CaPd2As2 in I4/mmm, no. 139 was studied in DFT-r2SCAN, where its free-carrier plasma frequency equals 5.0 eV, its r.m.s. band velocity at the Fermi level equals 0.71 ×10⁶ m/s, its logarithmic average phonon frequency ω_log equals 8.9 meV, its coupling-weighted RMS phonon energy equals 13 meV, its EPC constant λ × second moment of the phonon energy ⟨ω²⟩ equals 93 meV² and its λ-weighted median phonon energy equals 7.2 meV.
Within DFT-r2SCAN, Nd2Zn17 in R-3m, no. 166 is found to have an a-axis plasma energy of 4.2 eV and a ħω_p,c of 4.4 eV.
Nb3Ru4Cu in I4/mmm, no. 139 was studied in DFT-r2SCAN, where its free-carrier plasma frequency equals 2.8 eV, its r.m.s. band velocity at the Fermi level equals 0.35 ×10⁶ m/s, its electronic density of states N(E_F) for both spin directions equals 0.37 per eV per atom, its electron-phonon interaction constant λ_el-ph equals 0.50, its electron-phonon coupling parameter for transport equals 0.34 and its phonon energy ħω where cumulative λ_tr(ω) reaches λ_tr/2 equals 19 meV.
YAgSn in P63mc, no. 186 was studied in PBEsol+SOC, where its free-carrier plasma frequency equals 2.0 eV, its r.m.s. band velocity at the Fermi level equals 0.50 ×10⁶ m/s, its logarithmic average phonon frequency ω_log equals 13 meV, its coupling-weighted RMS phonon energy equals 15 meV, its EPC constant λ × second moment of the phonon energy ⟨ω²⟩ equals 18 meV² and its λ-weighted median phonon energy equals 12 meV.